DFT results

TaNbN2 (P-6m2), (11-20) surface, 4.4 Å film by r2SCAN meta-GGA => N(E) within ~0.2 eV of E_F 0.851 states/eV per atom
Sn3S2Se4 (C2/m), sheet, 2 layers by PBE+D3(BJ) => cleavage energy 0.4 J/m2
MgZnO2 (R-3m), (11-20) surface, 9.0 Å film by DFT (PBEsol) => ionization potential 4.8 eV
ordered Ge0.125Si0.875 (R3m, rhombohedral), P_Ge defect, 1 of 4 replaced by DFT-LDA => unit-cell parameter a 3.838 angstrom, c 37.36 angstrom, average distance from the dopant site to its 4 nearest neighbors 2.335 angstrom, relative change in volume per atom -1.085 %
TaNbO5 (Pmn21), (100) surface, 5.7 Å film by DFT-LDA => electron affinity χ 4.2 eV
IrTiSi2 (Pmc2_1, orthorhombic), (010) face, d_slab = 9.3 Å by DFT (PBEsol) => N(E) within ~0.2 eV of E_F 0.704 states/eV per atom
fluorite-type SrF2, (111) face, d_slab = 6.8 Å by HSE06@PBE => ionization potential 9.5 eV; vs expt.: SrF2 (Fm-3m): ionisation energy = 10.96 eV (printed as work function, Fermi energy plus half the gap)
Al3Ga2P4As (Cm, monoclinic), Zn_Al defect (site 2 of 3), 1 of 9 replaced by DFT-LDA (remark: doubtful: it includes the strain energy of another functional's geometry) => substitutional energy 1.4 eV
NiFeB2 (P2_1/m, monoclinic), (010) face, d_slab = 7.5 Å by DFT-LDA (remark: doubtful) => ionization potential 5.5 eV
ordered Hf0.5Ti0.5N (P2/m, monoclinic), Vac_Hf^0 defect (site 2 of 2), 24-site supercell by DFT (PBE) => average outward relaxation of the first-neighbor shell around the defect 0.060 angstrom, maximum host-atom displacement 0.172 angstrom
MgSc (R-3m), neutral Mg vacancy, 32-atom cell by DFT (PBE) => N(E) within ~0.4 eV of E_F 1.164 states/eV per atom
TaNb2W3C5 (Cm) by DFT (PBEsol) => formation energy per atom -0.3 eV atom⁻¹
SnAu8K2Ge3 (Fmm2, orthorhombic) by PET-OMAD-S (machine-learned potential) => average volume per atom 22 Å³ per atom
ordered InP0.4As0.6 (R3m, rhombohedral), (11-20) face, d_slab = 8.6 Å by PBE+D3(BJ) => electron affinity χ 3.9 eV
Zn3SSe2 (Cmc2_1, orthorhombic) by DFT (PBEsol) => unit-cell parameter a 11.74 angstrom, b-axis length 6.777 angstrom, c 6.424 angstrom, density 5.016 g/cm^3, ⟨d_NN⟩ 2.362 angstrom, separation of the closest pair of atoms 2.323 angstrom
InGaAl2Sb4 (Pm), Ge substituting for Al (site 1 of 2), 1 in 8 by PET-OMat-S (machine-learned potential) => substitutional energy 0.8 eV
ordered Zr0.5Ti0.5O2 (Pmma, orthorhombic), (100) face, d_slab = 7.8 Å by r2SCAN meta-GGA => γ_surf 0.8 J/m2
PdPtSi2 (P2_1/m, monoclinic), Pd_Si^0 defect (site 2 of 2), 32-atom supercell, -3% in-plane biaxial strain, (010)-oriented in the ordered crystal's frame by r2SCAN meta-GGA => N(E) within ~0.4 eV of E_F 0.245 states/eV per atom
NiAsP (Pca2_1, orthorhombic) by AM05 => N(E) within ~0.4 eV of E_F 0.242 states/eV per atom
TaTiSi4 (Amm2, orthorhombic), Ti_Ta^0 defect, 30-site supercell by DFT (PBEsol) => N(E) within ~0.4 eV of E_F 0.382 states/eV per atom
BaPbTiSnO6 (F-43m) by MS2 (remark: doubtful) => hole effective mass (harmonic mean over directions) 1.642 m0
AlGa2P2As (P3m1, trigonal) by DFT (PBEsol) => static dielectric constant ε_0 13
ordered W0.5Mo0.5N (P6_3/mmc, hexagonal) by vdW-DF2 => N(E) within ~0.4 eV of E_F 0.371 states/eV per atom
AlGaInAs3 (Imm2, orthorhombic), (010) face, d_slab = 8.2 Å by DFT (PBEsol) => electron affinity χ 4.1 eV